Calculated properties

When AlSiO3 [P-31m] is calculated with DFT (r2SCAN), the hole mass (harmonic mean over directions) is 0.852 m_e.

When cubic Mg<sub>2</sub>GeS<sub>4</sub> [Fd-3m, cubic] is calculated with rSCAN, the hole mass (harmonic mean over directions) is 0.405 m_e.